Calculated properties

YScInN3 in P-3m1 (P-3m1 order with 33% unlike pairs) was studied in LAK (remark: doubtful: it includes the strain energy of another functional's geometry), where its energy of formation equals -1.28 eV/atom. Within SevenNet-0 (machine-learned potential), AlNbO4 in P21/c is found to have an energy of formation of -2.60 eV/atom. Ru3Co6Ag5 in P3m1 was studied in GGA-PBEsol, where its energy of formation equals 0.28 eV/atom. Within rev-vdW-DF2, AlB5N6 in Amm2 is found to have an energy of formation of -1.08 eV/atom. AuInSn2 in P-3m1 was studied in r2SCAN+SOC, where its energy of formation equals -0.05 eV/atom. GaB3SbN3 in R3m was studied in PET-OMat-S (machine-learned potential), where its energy of formation equals -0.43 eV/atom. Within DFT-LDA, Al4PAs3 in Pmm2 is found to have an energy of formation of -0.50 eV/atom. TaTi2SnSe8 in P2/m was studied in SCAN (remark: doubtful: it includes the strain energy of another functional's geometry), where its energy of formation equals -0.87 eV/atom. Within SCAN, Mn3Co3Sn2 in P4mm (remark: not the ground state; doubtful: it includes the strain energy of another functional's geometry) is found to have an energy of formation of 0.07 eV/atom. RuNb3O8 in R-3 was studied in AM05 (remark: doubtful: it includes the strain energy of another functional's geometry), where its energy of formation equals -2.02 eV/atom. Within GGA-PBEsol, In3Ag5Se4 in Cm is found to have an energy of formation of -0.06 eV/atom. Within GGA-PBEsol, MgZn3O4 in C2/m (remark: doubtful: it includes the strain energy of another functional's geometry) is found to have an energy of formation of -1.83 eV/atom. Within GGA-PBE, a sheet of Tl3Ga3S2Se4 (remark: doubtful: it includes the strain energy of another functional's geometry) is found to have an energy of formation of -0.37 eV/atom. Ge2SSe in R-3m was studied in r2SCAN+rVV10 (remark: doubtful: it includes the strain energy of another functional's geometry), where its energy of formation equals -0.19 eV/atom. Within PBE+U, K3Ni2O4 in Cmcm is found to have an energy of formation of -1.31 eV/atom. Within PET-OMat-S (machine-learned potential), GaAl2N3 in Cm (Cm order with 50% unlike pairs) is found to have an energy of formation of -1.15 eV/atom.